compound	symmetry	theory	remark	heat of formation [eV per atom]
rhombohedral KLi$_3$Nb$_4$O$_{12}$	R3, #146	MACE-MPA-0 (machine-learned potential)	-	-2.59
HfPtSi	Pnma	r²SCAN	doubtful: it includes the strain energy of another functional's geometry	-1.14